Computed values

GGA-PBEsol run on hydroxylated α-cristobalite SiO2(101) (single silanols, 4.9 OH/nm²), band of the Hf-Cl stretch of Cl bonded to Hf (one mode per cell) at the reacting site after the step Zn-O-H* + HfCl4 → Zn-O-HfCl3* + HCl (earlier: ZnMe2 binds at O-H and loses Me as CH4, then H2O replaces the grafted group's Me with OH, releasing CH4), 1.6 nm² cell (remark: the product may have lower forms) finished: mean length of the bonds involved in the stretch = 2.359 Å